First-principles data

Pd2Te2SeS (space group P21) by DFT (PBEsol) → formation enthalpy -0.2 eV/atom
TiP₂S₆ (space group #146), ultrathin sheet, 1 monolayer by r2SCAN+D3(BJ) → formation enthalpy -0.7 eV/atom
MgLa₂Zn₄Si₃ (space group #115) by r2SCAN+SOC (remark: doubtful: it includes the strain energy of another functional's geometry) → formation enthalpy -0.5 eV/atom
LaNbO₄ (space group #36) by HSE06 hybrid DFT → formation enthalpy -3.3 eV/atom
ordered Ba₅As₀.₅P₂.₅ (space group #38) by DFT (PBEsol) → formation enthalpy -1.0 eV/atom
ordered Hf₂.₅Ti₀.₅Rh₄In (space group #10) by PET-OMAD-S (machine-learned potential) → formation enthalpy -0.8 eV/atom
SrCo2Ga5 (space group Immm) by r2SCAN+rVV10 → formation enthalpy -0.3 eV/atom
CsK₂AsO₄ (space group #121) by HSE06 hybrid DFT → formation enthalpy -1.7 eV/atom
Zn₃Ga₅ (space group #166) by WC → formation enthalpy 0.0 eV/atom
La₃CoGa₃Sn₂ (space group #189) by PET-OMat-S (machine-learned potential) → formation enthalpy -0.6 eV/atom
NaAu₃TiTe₄ (space group #215) by r2SCAN+rVV10 → formation enthalpy -0.4 eV/atom
BeAg₂SiTe₃Se (space group #1) by HSE06 hybrid DFT → formation enthalpy -0.3 eV/atom
Ti2Si (space group I4/mcm) by HSE06 hybrid DFT (remark: doubtful: it includes the strain energy of another functional's geometry) → formation enthalpy -0.7 eV/atom
Lu₈CNO₆ (space group #225) by r2SCAN meta-GGA → formation enthalpy -2.6 eV/atom
LaAu₂AgAl₂ (space group #164) by r2SCAN+SOC (remark: doubtful: it includes the strain energy of another functional's geometry) → formation enthalpy -0.7 eV/atom
LaCu₂InO₄ (space group #164) by r2SCAN meta-GGA → formation enthalpy -1.8 eV/atom
Ru₄Ir (space group #166) by DFT (PBEsol) → formation enthalpy 0.1 eV/atom
Sr₂Rh₄ZnSn₃ (space group #115) by DFT (PBEsol) → formation enthalpy -0.6 eV/atom
Pb2GeO4 (space group Fddd) by DFT (PBEsol) → formation enthalpy -1.4 eV/atom
LaTaN₂O (space group #26) by optB88-vdW (remark: doubtful: it includes the strain energy of another functional's geometry) → formation enthalpy -2.4 eV/atom
Ba₅Bi₂O₂ (space group #12) by LAK (remark: doubtful: it includes the strain energy of another functional's geometry) → formation enthalpy -1.8 eV/atom
Sc₂SiSe (space group #166) by PET-OMAD-S (machine-learned potential) → formation enthalpy -1.2 eV/atom
Zr₄Pd₂Bi₃Sb₃ (space group #42) by r2SCAN meta-GGA → formation enthalpy -0.5 eV/atom
CuHg2AlS4 (space group I-4) by r2SCAN meta-GGA → formation enthalpy -0.6 eV/atom